[DFT (PBEsol)] ordered Ga0.2Al0.8P0.4As0.6 (I-4m2): formation energy = -0.5 eV/atom
[vdW-DF-cx] YLuO4 (Cm) (remark: doubtful: it includes the strain energy of another functional's geometry): formation energy = -3.2 eV/atom
[DFT (LDA)] Ga2Sc2YN5 (R-3m) (remark: doubtful: it includes the strain energy of another functional's geometry): formation energy = -1.4 eV/atom
[DFT (r2SCAN)] Al5Ga2As5P2 (R3m): formation energy = -0.6 eV/atom
[DFT (PBEsol)] ordered In0.2Ga0.8P0.8Sb0.2 (R3m): formation energy = -0.2 eV/atom
[r²SCAN+rVV10] ordered MgSi0.5Ge0.5As2 (I-4): formation energy = -0.4 eV/atom
[DFT (PBEsol)] Nb2ZrN3 (P4/nmm): formation energy = -1.4 eV/atom
[AM05] Tl2HSBr (P21/m) (remark: doubtful: it includes the strain energy of another functional's geometry): formation energy = -0.4 eV/atom
[DFT (r2SCAN)] Al5Ga2As2Sb5 (R3m): formation energy = -0.3 eV/atom
[TM] ordered Zr0.25Ti0.75Cu (P4mm) (remark: doubtful: it includes the strain energy of another functional's geometry): formation energy = -0.1 eV/atom
[optB88-vdW] Hg2GeTe4 (I-4): formation energy = -0.1 eV/atom
[MS2] ZnCuRhAu (F-43m): formation energy = -0.2 eV/atom
[N12] defect stannite zinc indium selenide (I-42m): formation energy = -0.5 eV/atom
[DFT (r2SCAN)] Al2Ni3Ti (P4/mmm): formation energy = -0.6 eV/atom
[optB88-vdW] CdNbI4 (C2/m): formation energy = -0.8 eV/atom
[DFT (LDA)] GaTi6C (R-3) (remark: doubtful: it includes the strain energy of another functional's geometry): formation energy = -0.4 eV/atom